{"formula": "Ti3W2Rh", "sg": "#139", "case": "I4/mmm configuration, 67% heteroatomic pairs", "xc": "OFR2", "remark": "doubtful: it includes the strain energy of another functional's geometry", "energy of formation [eV per atom]": -0.3}
{"formula": "YbNbO4", "sg": "#141", "xc": "PBEsol", "mean electron mass [electron masses]": 0.99}
{"formula": "In2Al3N5", "sg": "#12", "xc": "evGW@r2SCAN", "calculated band gap [eV]": 3.3}
{"formula": "Na2Hg2GeSn", "sg": "#187", "xc": "HSE06", "energy of formation [eV per atom]": -0.1}
{"formula": "GaAl4As5", "sg": "#119", "case": "+2% axial strain along [110] at fixed cross-section", "xc": "vdW-DF", "mean electron mass [electron masses]": 0.14}
{"formula": "FeCo3Pt", "sg": "P21/m", "xc": "MACE-MPA-0 (machine-learned potential)", "volume [Å³ per atom]": 12}
{"formula": "D03 Fe3Al", "case": "ε_[110] = -0.75%, uniaxial", "lab value": "unstrained Fe3Al (Fm-3m): band gap = 0 eV (metallic, no gap)", "xc": "PBEsol+DMFT", "calculated band gap [eV]": 0.0}
{"formula": "CoPtCu5", "sg": "#160", "case": "+2.4% (0001) biaxial strain", "xc": "r2SCAN", "strain normal to the (0001) plane [%]": -1.784}